r2SCAN+rVV10 gives the reaction [C6H6N]* + HfCp2Cl2 → Cl* + [C6H6N]Hf(C5H5)2Cl (HfCp2Cl2 = dichlorobis(cyclopentadienyl)hafnium) at a full inhibitor layer of aniline (bound by aniline → C6H6N* + ½ H2; 5.4 per nm²) on bare Cu(111) (1.48 nm² cell) (remark: a surface atom is drawn up, over an unknown barrier; an inhibitor lifts off the surface, over an unknown barrier; an unconfirmed saddle) a Bader charge of the reacting Cu atom at the transition state of 0.67 e, a Bader charge of the reacting N atom at the transition state of -1.24 e, a Bader charge of the reacting Hf atom at the transition state of 2.23 e and a Bader charge of the reacting Cl atom at the transition state of -0.67 e.